indium zinc oxide (amorphous, 1 In per 1 Zn), In atom (bonded to 5 O; to 6 O without the defect; 2.22 Å from the defect) at an O vacancy (charge +2; the missing O was bonded to 2 In and 2 Zn; nearest metals In at 2.1 Å, In at 2.2 Å, Zn at 2.4 Å, Zn at 2.7 Å and Zn at 3.3 Å) / HSE06 on r²SCAN geometries (remark: such values missed their lab check, which had only other elements; a learned potential made the glass) / ¹¹⁵In quadrupolar coupling constant C_Q: 229 MHz